Computed values

Ga3Al2Sb5, (11-20) thin film, about 9 Å thick ({110} on the underlying cubic axes) / PW91 / calculated band gap: 0.78 eV
SnPtS2Se2 [P2/m], sheet, 1 layer / PBE+D3(BJ) / calculated band gap: 1.21 eV